Formula, Symmetry, Functional, Density of states within about 0.2 eV of the Fermi level [states/eV per atom], Mean Fermi velocity [10⁵ m/s]
Mn3Rh, Pm-3m, rSCAN, 1.395, 3.314
LuRhPtAu, Pmmm, DFT-LDA, 0.805, 3.281